amorphous In-Ga-Zn oxide (In:Ga:Zn = 2:1:3), In atom (bonded to 6 O; 3.04 Å from the defect) at an O vacancy holding two H (charge 0; as two H on metals; the missing O was bonded to 1 In and 2 Zn; nearest metals Zn at 2.2 Å, In at 2.2 Å, Zn at 2.4 Å, In at 2.9 Å and Zn at 3.2 Å) by HSE06 on r²SCAN geometries (remark: such values missed their lab check, which had only other elements; a learned potential made the glass) => ¹¹⁵In quadrupolar coupling constant C_Q -259 MHz
the reaction SiI* → I* + Si* on Si-terminated hexagonal MoSi2(10-11) by harmonic transition-state theory on optB88-vdW//rev-vdW-DF2 (remark: the same calculation in rev-vdW-DF2 missed its lab check on barriers; the barrier may be too low, as DFT didn't follow the whole path) => log10 of the rate constant of the forward reaction in s⁻¹ at 200 °C 8.3, log10 of the rate constant of the forward reaction in s⁻¹ at 300 °C 9.1, log10 of the rate constant of the forward reaction in s⁻¹ at 400 °C 9.6
amorphous 2:3:1 indium-gallium-zinc oxide, Zn atom (bonded to 4 O; 2.80 Å from the defect) at interstitial H (charge +1; as a hydroxyl; nearest metals Ga at 2.4 Å, Ga at 2.7 Å, In at 2.7 Å, Zn at 2.8 Å and Ga at 2.9 Å) by HSE06 on r²SCAN geometries (remark: such values missed their lab check; a learned potential made the glass) => ⁶⁷Zn quadrupolar coupling constant C_Q -24.3 MHz
(101)-oriented alpha-cristobalite SiO2 with 4.9 Q3 Si-OH surface sites per nm², band of the bend of OH bonded to Si (one mode per cell) at the reacting site after the step O-HfCl3* + H2S → O-HfCl2(SH)* + HCl (earlier: HfCl4 binds at O-H and loses Cl as HCl), 1.6 nm² per periodic cell by DFT-PBEsol (remark: such values missed their lab check in r2SCAN+rVV10; the product may have lower forms) => harmonic vibrational frequency 1016 cm⁻¹